Within ωB97M-V/SMD//B3LYP-D4, the aqueous-phase hydrolysis of the Ga-As linkage by water in the Ga(OH)2(H2O)-AsH2 cluster representing GaAs (1 further explicit water, in pure water, hydrolysis) (remark: this method missed its lab check; includes the metal's uptake of water; the metal may hold too few waters) is found to have an electronic energy of the second transition state relative to the separated reactants (Ga-O forms and Ga-As breaks) of 3.3 kJ/mol. the wet-etch step in which HF in water breaks the Mo-O bond of the MoO3 cluster model MoO2(OH)-OMoO2OH (1 further explicit water, etchant at 1 mol/L, a path on which the metal first binds the new group) was studied in ωB97M-V/SMD//B3LYP-D4 (remark: this method missed its lab check; no saddle was found, so a constrained structure stands in for it; includes the metal's uptake of water; the metal may hold too few waters; forms with a further bridge, which can be much lower, were left out), where its electronic energy of TS2 (Mo-O bond cleavage) relative to the separated reactants equals -25.3 kJ mol⁻¹. Si–Ge bond cleavage in Si(GeH3)3-GeH3 (SiGe cluster model) by OH⁻ and N(CH3)4⁺ in aqueous solution (3 further explicit waters, etchant at 1 mol/L, its parts already together, associative path) was studied in ωB97M-V/SMD//B3LYP-D4 (remark: this method missed its lab check; no saddle was found, so a constrained structure stands in for it), where its electronic energy of TS2 (Si-Ge bond cleavage) relative to the separated reactants equals -21.5 kJ mol⁻¹. the aqueous cleavage of the Si-Ge bond of SiH2(OH)-Ge(SiH3)3 (a cluster model of SiGe) by F⁻ (3 further explicit waters, etchant at 1 mol/L, associative path) was studied in ωB97M-V/SMD//B3LYP-D4 (remark: this method missed its lab check; no saddle was found, so a constrained structure stands in for it), where its electronic energy of TS2 (Si-Ge bond cleavage) relative to the separated reactants equals -53.6 kJ mol⁻¹. the aqueous cleavage of the Ge-Ge bond of Ge(OGeH3)3-GeH3 (a cluster model of germanium under its native oxide) by HF2⁻ (3 further explicit waters, etchant at 1 mol/L, associative path) was studied in ωB97M-V/SMD//B3LYP-D4 (remark: this method missed its lab check; no saddle was found, so a constrained structure stands in for it), where its ΔEel(TS2, Ge–Ge cleavage) vs. separated reactants equals 73.6 kJ mol⁻¹. Within ωB97M-V/SMD//B3LYP-D4, the breaking of the Si-Ge bond in a cluster model of SiGe, Si(GeH3)2(OH)-GeH3, on reaction with NH2O⁻ in the aqueous phase (3 further explicit waters, etchant at 1 mol/L, associative path) (remark: this method missed its lab check; the vibrations don't confirm a saddle) is found to have an electronic energy of TS2 (Si-Ge bond cleavage) relative to the separated reactants of -70.4 kJ mol⁻¹. Within ωB97M-V/SMD//B3LYP-D4, Si–O bond cleavage in SiH2(GeH3)-OH (a cluster model of SiGe) by HF together with H3O⁺ in aqueous solution (3 further explicit waters, etchant at 1 mol/L, its parts already together, associative path) (remark: this method missed its lab check; no saddle was found, so a constrained structure stands in for it) is found to have an electronic energy of TS2 (Si-O bond cleavage) relative to the separated reactants of -49.5 kJ mol⁻¹.